CaRh2B2 (Fddd) by r²SCAN+SOC → E_form -0.69 eV/atom
Zn5Ir6Ge (No. 65) by r2SCAN → E_form -0.25 eV/atom
V2Ba4Se5S3 (No. 1) by PBEsol → E_form -1.53 eV/atom
InZnRhIr (No. 215) by PBEsol → E_form -0.26 eV/atom
Cs2Te3 (Immm) by PBEsol → E_form -0.77 eV/atom
MoV11 (No. 71) by SevenNet-l3i5 (machine-learned potential) → E_form -0.03 eV/atom
Zn2CdTe3 (No. 36) by HSE06 → E_form -0.61 eV/atom
TiHf2Se6 (No. 162) by PET-OMat-S (machine-learned potential) (remark: doubtful: it includes the strain energy of another functional's geometry) → E_form -1.25 eV/atom
Ag2GeS2Se (No. 36) by r2SCAN → E_form -0.28 eV/atom
Ir2HfSc2 (No. 164) by LDA (remark: doubtful: it includes the strain energy of another functional's geometry) → E_form -0.86 eV/atom
ScHfIrCo (F-43m) by PET-OMat-S (machine-learned potential) → E_form -0.74 eV/atom
BaGeAsP (No. 24) by PBEsol+D3(BJ) → E_form -0.64 eV/atom
Ba4Sn3SiGe4 (P1) by r2SCAN → E_form -0.58 eV/atom
Au6Ag2Rh (No. 71) by PET-OMat-S (machine-learned potential) → E_form 0.01 eV/atom
Ag4Ca3BaSe2Te2F4 (No. 107) by PBEsol → E_form -1.95 eV/atom
TaGaSrO5 (No. 15) by r2SCAN → E_form -2.97 eV/atom